Computed values

Within ωB97X-D3(BJ), gaseous BCl2(NEt2) (name: dichloro(diethylamino)borane) is found to have a zero-point vibrational energy of 4.044 eV.

gaseous Ru(PMe3)⁺ (quartet, cation of: (trimethylphosphine)ruthenium) was studied in ωB97X-D3(BJ), where its zero-point vibrational energy equals 3.142 eV.

Within ωB97X-D3(BJ), gaseous Zn(SiH3)2 (name: bis(silyl)zinc) is found to have a zero-point vibrational energy of 1.331 eV.

Within ωB97X-D3(BJ), gaseous TaCl2(NH2)⁺ (doublet, cation of: amidodichlorotantalum) is found to have a zero-point vibrational energy of 0.761 eV, a harmonic frequency of the softest vibrational mode of 59 cm⁻¹ and a highest harmonic frequency of 3582 cm⁻¹.

gaseous WOCl⁺ (triplet, cation of: chlorooxotungsten) was studied in ωB97X-D3(BJ), where its zero-point vibrational energy equals 0.114 eV.

Within ωB97X-D3(BJ), gaseous SiCl(OH)2 (name: chlorodihydroxosilicon) is found to have a zero-point vibrational energy of 0.810 eV, a harmonic frequency of the softest vibrational mode of 76 cm⁻¹ and a highest harmonic frequency of 3920 cm⁻¹.

Within ωB97X-D3(BJ), gaseous SnMe3(OPh)⁺ (doublet, cation of: trimethyl(phenoxo)tin) is found to have a zero-point vibrational energy of 5.547 eV.

gaseous ZrClI (name: chloroiodozirconium) was studied in ωB97X-D3(BJ), where its zero-point vibrational energy equals 0.041 eV.